crystal & space group & theory & result \\
\hline
alpha-MnB2O4 & - & r2SCAN+U & closest B–O contact distance 1.45 angstrom; closest Mn–O contact distance 2.09 angstrom \\
Sr2CuHfS5 & No. 36 & r2SCAN meta-GGA & closest Cu–S contact distance 2.22 angstrom; closest Hf–S contact distance 2.49 angstrom; closest Sr–S contact distance 2.93 angstrom \\
Li2CdGeS4 & No. 31 & r2SCAN meta-GGA & closest Ge–S contact distance 2.22 angstrom; closest Li–S contact distance 2.39 angstrom; closest Cd–S contact distance 2.53 angstrom \\
Cs5TlCl6 & No. 12 & r2SCAN+rVV10 & closest Tl–Cl contact distance 3.27 angstrom; closest Cs–Cl contact distance 3.41 angstrom \\